DFT results

the reaction 19 HfSi(s) + HfCp2Cl2(g) → 19/2 HfSi2(s) + 10 HfC(s) + 1/2 HfCl4(g) + 5 H2(g) was studied in optB88-vdW//rev-vdW-DF2 (remark: this method missed its lab check, putting depositions too far uphill), where its reaction energy (electronic) equals -6.10 eV, its Gibbs free energy change at 200 °C for gaseous reactants and products each at 1 bar equals -10.06 eV, its Gibbs free energy change at 300 °C for gaseous reactants and products each at 1 bar equals -10.57 eV and its Gibbs free energy change at 400 °C for gaseous reactants and products each at 1 bar equals -11.12 eV.
An O atom (bonded to 1 Ga and 2 Zn; 3.42 Å from the defect) at an O vacancy (charge +2; the missing O was bonded to 2 Ga and 1 Zn; nearest metals Zn at 1.9 Å, Ga at 2.5 Å, Ga at 2.8 Å, Ga at 2.8 Å and Ga at 3.2 Å) in amorphous Ga-Zn oxide (Ga:Zn = 2:1) was studied in r2SCAN (remark: such values missed their lab check; a learned potential made the glass; the sign means little, as η is near 1), where its nuclear quadrupole coupling constant C_Q of ¹⁷O equals 5.04 MHz and its η_Q equals 0.94.
Within transition-state theory on RPBE//r²SCAN+rVV10, the etch step (*O)3SiCl + HF(g) → (*O)2SiClF + *OH (HF breaking the Si-O back bond) on Cl-terminated α-cristobalite SiO2(101) (4.9 Cl nm⁻²) (1.63 nm² cell) (remark: r2SCAN+rVV10 missed its lab check on barriers) is found to have a decadic logarithm of the barrier-crossing frequency per vacant site in s⁻¹ from the gas at 1 Torr and 25 °C of -21.4, a decadic logarithm of the barrier-crossing frequency per vacant site in s⁻¹ from the gas at 1 Torr and 250 °C of -11.2 and a decadic logarithm of the barrier-crossing frequency per vacant site in s⁻¹ from the gas at 1 Torr and 600 °C of -5.7.
Within RPBE ΔSCF on r²SCAN+rVV10 geometries, an Al atom (bonded to C and 2 Cl, and to 2 Mo of the surface) of intact adsorbed AlMeCl2 on bare Mo(110) surface (coverage 0.89 per nm²) (remark: its lab check passed, but had no case like this; its calibration, in a metal, may not carry over; at best metastable, as a reacted form is lower) is found to have an Al 2p3/2 core-level binding energy relative to E_F (calibrated against one experimental peak) of 73.21 eV.